Q: What does LAK give for a neutral chromium-site vacancy in Cr1 Nb3 (Fm-3m) (32 atoms per supercell)?
A: The density of states within about 0.4 eV of the Fermi level is 1.173 states/eV per atom.

Q: What does SOGGA11 give for Co2 Cu1 In6 Ni6 (R-3)?
A: The density of states within about 0.4 eV of the Fermi level is 0.947 states/eV per atom, the spin polarisation near the Fermi level is -39.99 % and the largest spin moment on one atom is 1.681 μB.

Task: estimate the LDA result for neutral carbon on the germanium site (site 4 of 4) in ordered Sn0.5Ge3.5C (I-4m2) (relative to the pure elements, supercell of 50 atoms) (remark: doubtful: it includes the strain energy of another functional's geometry).
Answer: defect formation energy 0.16 eV

Task: estimate the BEEF-vdW result for a neutral gallium-site vacancy (12-fold site) in Ga6 Ni4 Y1 (P-6m2) (33 atoms per supercell).
Answer: density of states within about 0.4 eV of the Fermi level 0.449 states/eV per atom